Simulation summary

1. orthorhombic Si4C3Ge in Pmm2, orthorhombic, P substituting for C (site 2 of 2), 1 in every 12 substituted: DFT-r2SCAN unit-cell edge length a 3.186 angstrom, lattice constant b 6.872 angstrom, lattice parameter c 4.665 angstrom, mean dopant-site bond length (CN = 4) 2.240 angstrom, change in average atomic volume 3.400 %